Computed values

Calculations on the hexagonal NbN(10-10)/BeO(11-20) interface with r²SCAN+rVV10 (remark: this method failed a lab check: work of separation) yield a work of separation of 0.381 J/m².
With DFT-r2SCAN, we obtain for ZrSi2N4 [P-3m1] a density of 4.28 g/cm³, an energy above competing phases of 256 meV/atom and a cohesive energy of 6.08 eV/atom.
Calculations on Ba3Nb2O8(01-12) covered by KMgF3(100) with r²SCAN+rVV10 with HSE06 band edges yield a valence offset (film less substrate) of -2.22 eV and a conduction offset (film less substrate) of 1.39 eV.
With r²SCAN with HSE06 band edges, we obtain for CdS(0001) contacted by W (remark: this method failed a lab check: a barrier's change between two contacts on one III–V crystal; this method failed a lab check: a barrier's change between two nitrides or other such compounds on Si or Ge) an electron barrier of -0.172 eV and a hole barrier of 2.34 eV.
With r²SCAN+rVV10 with HSE06 band edges, we obtain for the 2D heterostructure ZrS2/WS2 (remark: this method failed a lab check: barrier for holes) a hole barrier from the lower sheet into the upper of 1.15 eV.
Calculations on the Al(111)/YPO4(110) interface with r²SCAN+rVV10 yield a shortest distance across of 1.95 Å and an interface dipole of 0.639 eV.
With DFT-r2SCAN, we obtain for PbSn3O8 [P2/m] a bulk modulus of 188 GPa.
With DFT-r2SCAN, we obtain for Zr3Ta2SiB8 [P-6m2] a bulk modulus of 247 GPa.